Calculated properties

monoclinic HfO₂, vanadium on the Hf site, charge +1, atom: Hf with 7 O at 2.03 to 2.20 Å, 3.9 Å from the defect by r2SCAN meta-GGA → ground-state Bader charge of Hf 2.66 e, Δq_Bader(Hf) relative to the pristine bulk 0.01 e